Calculated properties

Within DFT (LDA), RuNi3Co2 (space group P3m1) is found to have a net magnetic moment μ of 0.7 Bohr magnetons per atom.
Within hybrid DFT (HSE06), BaAgN (barium silver nitride) (space group C2/c, No. 15) is found to have a calculated direct gap E_g,dir of 1.163 eV.
PtPdGeSi (space group Pm, No. 6) (uniaxial strain ∥ [001]: +2%) was studied in rSCAN, where its electronic density of states near the Fermi level (within about 0.2 eV) equals 0.262 states/eV per atom.
BaCaMg4P4 (space group Cmmm) was studied in DFT (PBEsol), where its electron effective mass equals 0.28 m_e.
Sc5MnPd4 (space group P4/mmm) (spins ferromagnetic) was studied in DFT (LDA) (remark: doubtful), where its maximum local spin moment equals 1.062 μB.
Within mBEEF, Mg2YAsO6 (space group R3, No. 146) (ordering with R3 symmetry, 46% of pairs unlike) is found to have a V/N of 10 Å³ per atom.
BaPd2S4 (space group P21/m) (-1.6% biaxial strain in the (001) plane) was studied in PBE0-1/3, where its calculated direct gap E_g,dir equals 3.097 eV.
theta-Ni2Si (space group P63/mmc) was studied in DFT (PBEsol), where its heat of formation equals -0.6 eV atom⁻¹. When Ni2Si (Pnma) is measured, the formation enthalpy is -33.5 kcal/mol, or -0.484 eV/atom (298 K, listed as formation energy).
Ag2HgSnS2Te2 (space group Aem2, No. 39) was studied in hybrid DFT (HSE06), where its calculated direct gap E_g,dir equals 0.757 eV and its median optical transition energy equals 4.150 eV.
Within r2SCAN-L, Ag2CoSiTe4 (space group I-42m, No. 121) is found to have an electronic density of states near the Fermi level (within about 0.2 eV) of 0.310 states/eV per atom, a spin polarization ratio near the Fermi energy of -75.12 % and a maximum local spin moment of 2.173 μB.
Ti3Fe2Pd intermetallic (space group P4/mmm, No. 123) ((001) in-plane biaxial strain of +3%) was studied in MACE-MPA-0 (machine-learned potential), where its V/N equals 14 Å³ per atom.
Sr2Nb2O7 (strontium pyroniobate) (space group C2/m, No. 12) was studied in MS2, where its calculated direct gap E_g,dir equals 4.520 eV. Experimentally, Sr2Nb2O7 (layered perovskite, Cmc21) has a band gap of 3.9 eV.
Within PBEsol+SOC, Cr2HfZr2S8 (chromium hafnium zirconium sulfide) (space group C2/m, No. 12) is found to have a net magnetic moment μ of 0.4 Bohr magnetons per atom.
Within DFT (LDA), NiGe4 (space group P3121) (remark: doubtful: it includes the strain energy of another functional's geometry) is found to have a heat of formation of 0.0 eV atom⁻¹.
CdHg3S4 (cadmium mercury sulfide) (space group R3m, No. 160) (uniaxial strain ∥ [11-20]: +2.4%) was studied in SevenNet-l3i5+D3(BJ) (machine-learned potential), where its V/N equals 26 Å³ per atom.
Sc5CuSe6S2 (space group R3m) (+1% biaxial strain in the (0001) plane) was studied in DFT (PBEsol), where its ΔE vs. the undeformed cell equals 1.278 meV/atom and its mean in-plane stress σ_∥ (positive = tensile) equals 0.965 GPa.
Ca3ScPt4 (space group P4/mmm) was studied in vdW-DF-cx+U (remark: doubtful), where its electronic density of states near the Fermi level (within about 0.2 eV) equals 0.483 states/eV per atom.
Within DFT (PBEsol), V3GaC (vanadium gallium carbide) (space group Cmcm, No. 63) (under 6 GPa pressure) (remark: doubtful: two programs disagree under PBEsol) is found to have a reflectance (589 nm) of 49.11 %, a k (589 nm) of 2.727 and a k (193 nm) of 2.159.
BaSrBi4O12 (space group C2/m) (+0.8% biaxial strain in the (001) plane) was studied in DFT (r2SCAN) (remark: doubtful), where its hole effective mass (harmonic mean over directions) equals 4.230 m_e.
FeRhPtAu5 intermetallic (space group Pmm2, No. 25) was studied in DFT (PBEsol), where its V/N equals 16 Å³ per atom.
Within r2SCAN+rVV10, Bi3SbSe2Te4 (space group Pm, No. 6) is found to have a heat of formation of -0.3 eV atom⁻¹.
W6CoPtNi4 intermetallic (space group Amm2, No. 38) (biaxially strained by -4.5% in the (100) plane, cell otherwise fixed) was studied in DFT (LDA), where its calculated E_g equals 0.0 eV.
Within r2SCAN+SOC, Mn2RhSe4 (space group C2/m) (spins parallel) is found to have a net magnetic moment μ of 1.0 Bohr magnetons per atom.
Within HISS, LaRuSi2 (lanthanum ruthenium silicide) (space group Cmcm, No. 63) is found to have a calculated E_g of 0.0 eV.